Computed values

Formula; Symmetry; System; Method; Remark; Smallest Ga-P bond distance at the P core of the dislocation [Å]; Largest Ga–P bond distance at the P core [Å]; d(P-P) at the P core [Å]
GaP; F-43m; 90° Shockley partial, Burgers vector 1/6⟨112⟩, line along ⟨110⟩, glide plane (111), core structure: glide set, with the double-period reconstruction, dipole array with cores 19 Å apart; DFT-r2SCAN; not checked against measurements; 2.29; 2.49; 2.25